Crystal & Symmetry & Method & Remark & Formation energy [eV/atom] \\
\hline
AgCeCu2 & P63/mmc & MACE-MPA-0 (machine-learned potential) & - & -0.09 \\
cubic V₂CrMn & Fm-3m & PBEsol & - & -0.22 \\
CrTa4NbC6 & P2/m & LDA & doubtful: it includes the strain energy of another functional's geometry & -0.45 \\
KNaAl2Ge2 & P4mm & PET-OMAD-S (machine-learned potential) & - & -0.20 \\
Co2NiAgAl4 & Pmm2 & LDA & doubtful: it includes the strain energy of another functional's geometry & -0.47 \\
tetragonal CoNi₁₂Cu₃ & P4/mmm & PET-OMat-S (machine-learned potential) & - & 0.02 \\
tetragonal Ni₃Ga & I4/mmm & OFR2 & - & -0.28 \\
Cr2Co2C & R-3m & MACE-MPA-0 (machine-learned potential) & - & 0.05 \\